DFT results

| Compound | Space group | System | Method | Remark | Result |
|---|---|---|---|---|---|
| monoclinic MgB₇ | C2/m | Be_Mg defect (2-fold site), 1/8 substitution | DFT-PBEsol | - | substitution energy 1.45 eV |
| monoclinic CrCoCu₂O₄ | C2/m | vanadium replacing Cr, 1/4 substitution | r2SCAN+rVV10 | doubtful | substitution energy 1.14 eV |
| monoclinic Ga₆Te₃S₂ | C2/m | - | DFT-PBEsol | - | atomic volume 21.7 Å3/atom |
| orthorhombic Pd₅V | Cmmm | (0 1 0)-oriented surface, 17.1 Å thick film | HISS | - | calculated E_gap 0.00 eV |